Calculations on Rb2PuO2Br4 in No. 12 with HSE06 yield a calculated bandgap energy of 2.12 eV.